Si on C's site in 4H-SiC (P63mc) (4H polytype, charge 0, C3v symmetry) was studied in PBEsol at r2SCAN's lattice, where its ⟨d(Si–Si)⟩ over 4 Si neighbors of the defect Si equals 2.153 Å.